Calculated properties

Crystal, Space group, Functional, Remark, ω_max(Γ) [cm^-1]
TaBiSn2O6, Fm-3m, GGA-PBEsol, without LO-TO splitting, 840
A15 trivanadium silicide, -, GGA-PBEsol, without LO-TO splitting, 352